First-principles data

* SrHg (100) [Pm-3m]/Cu2MgSiSe4 (010) [Pmn21] stack: r2SCAN+rVV10 shortest distance across the interface 2.85 Å, dipole potential step across the interface -1.27 eV
* Al (100) [Fm-3m]/In4Te3 (010) [Pnnm] stack: r2SCAN+rVV10 (remark: this method failed a lab check: work of separation) separation work 0.39 J m-2